HSE06 gives S on Mo's site in free-standing monolayer MoS2 (2H) under 2% biaxial compression an equilibrium charge state at midgap of 0.00 e, a most positive stable charge state of 1 e and a lowest stable charge state of -1 e.

r2SCAN+rVV10 predicts that Br_S defect in a free-standing 2H-WS2 monolayer (remark: a further charge may be stable) has an equilibrium charge state at midgap of 1 e.